Simulation summary

| Crystal | Space group | System | Theory | Computed widest gap in the density of states around E_F [eV] | Computed highest occupied to lowest unoccupied eigenvalue gap [eV] | Total spin moment m_s of the cell [μB] | Maximum site-projected spin moment [μB] |
|---|---|---|---|---|---|---|---|
| Cs2HgO2 | I4/mmm | neutral cesium vacancy, 25-atom simulation cell, -2% equibiaxial strain parallel to (001) | HSEsol | 3.219 | 0.000 | 1 | 0.140 |